DFT results

In2Zr (No. 141) by MVS -> DOS within ~0.4 eV of EF 0.356 states/eV per atom